First-principles data

the mean of r2SCAN and BEEF-vdW run on oxygen on a monolayer of Ru on Pd on Ru(0001) at -1% strain finished: adsorption energy of oxygen at a coverage of 1/4 ML = -3.01 eV, ν(O–surface) at 1/4 ML coverage = 491 cm⁻¹, E(swapped) − E(unswapped) for the top two layers under oxygen = 0.15 eV atom⁻¹